PBE gives tetragonal Pb5STe4 (#139) (uniaxial [100] strain of +1.5%) an elastic strain energy of 1.091 meV/atom and a uniaxial stress (tension positive) of 0.698 GPa.

HSE06 predicts that orthorhombic Sc3AlN4 (scandium aluminum nitride) (#65) (uniaxial [001] strain of +2%) has a calculated Eg^dir of 1.203 eV.

LDA gives Ba3ZrHf2O9 (P4/mmm) (remark: doubtful) a hole effective mass (harmonic mean over directions) of 1.191 m_e.

PBEsol gives tetragonal AgIn2N (silver indium nitride) (#123) (keeping the AgLi2N lattice) a nearest-neighbor distance averaged over all atoms of 1.977 angstrom and an average distance from the In site to its 2 nearest neighbors of 1.954 angstrom.

r2SCAN gives cubic Fe3RhN (iron rhodium nitride) (#221) (biaxially strained by +1.6% in the (111) plane, cell otherwise fixed) a density of electronic states g(E) within roughly 0.2 eV on either side of the Fermi level of 0.666 states/eV per atom, a spin polarization near EF of -80.92 % and a maximum atom-resolved spin moment of 2.969 Bohr magnetons.

PBE0@PBE gives trigonal Ga3InSe3S (#156) (biaxially strained by +2.25% in the (0001) plane, cell otherwise fixed) a calculated E_gap of 1.56 eV.

HSE06 predicts that tetragonal GaAlAs2 (gallium aluminum arsenide) (#115) (keeping the GaAlP2 lattice) has a calculated Eg^dir of 1.940 eV.

GFN1-xTB (tight binding) predicts that monoclinic GeSi2N4 (#6) (-2.4% biaxial strain parallel to (100)) has a hole effective mass (harmonic mean over directions) of 2.152 m_e, an elastic strain energy of 12.98 meV/atom and an average in-plane normal stress (+ tensile, − compressive) of -7.483 GPa.